hydroxylated monoclinic ZrO2(-111), with 4.5 bridging OH per nm², surface Zr atom (bonded to 6 O, and to O of the adsorbate; 1.3 Å below the adsorbate-free surface's top heavy atom) beside the adsorbed product of the step O-Hf(NMe2)3* + H2O → O-Hf(NMe2)2(OH)* + HNMe2 (earlier: Hf(NMe2)4 binds at O-H and loses NMe2 as HNMe2), coverage 0.75 per nm² / r2SCAN on r2SCAN+rVV10 geometries (remark: the product may have lower forms; less sure, as electrons probably drifted into a level that the hole pulls down) / Bader charge of Zr (with the core hole, counting its charge) 2.72 e